Calculated properties

| compound | space group | case | observed | theory | result |
|---|---|---|---|---|---|
| Ag4HfTe3S | Cm | - | - | mTASK | calculated band-gap energy 2.5 eV |
| TiVCo2Sb2 | P-4m2 | - | - | r2SCAN meta-GGA | minimum optical phonon frequency ω_min at the Γ point (imaginary modes negative) 94.03 cm^-1 |
| infinite-layer CaCuO2 | - | +2% [100] uniaxial strain, lateral dimensions fixed | unstrained CaCuO2 (P4/mmm): band gap = 1.5 eV | HSE06 hybrid DFT | calculated band-gap energy 0.0 eV |
| Ge1 Rb2 Se1 Te1 | P2_1/m, monoclinic | - | - | r2SCAN meta-GGA | bulk modulus B 11 GPa |
| Ba1 Ge3 Pd1 | I4mm, tetragonal | at p = 0.5 GPa | - | r2SCAN meta-GGA | atomic volume 22 Å³/atom |
| δ-AuSn | P63/mmc | +2% uniaxial strain along [1-100] | - | DFT (PBEsol) | minimum optical phonon frequency ω_min at the Γ point (imaginary modes negative) 52.05 cm^-1 |
| Al1 Ca2 Sr1 | P4/mmm, tetragonal | - | - | DFT (PBEsol) | bulk resistivity at room temperature 33 μΩ·cm |
| In2AlSb3 | Cm | - | - | MACE-MPA-0 (machine-learned potential) | enthalpy of formation -0.1 eV atom⁻¹ |